Simulation summary

Task: estimate the r2SCAN+rVV10 result for Sn2P2Se6 (P2_1/c, #14).
Answer: me* (DOS) 1.4 mₑ, effective density of states in the conduction band at 300 K 4.2e+19 cm⁻³, energy offset of the second conduction band from the first 0.43 eV, hole mass 0.81 mₑ, hole density-of-states effective mass 1.7 mₑ and valence band effective density of states Nv at 300 K 5.7e+19 cm⁻³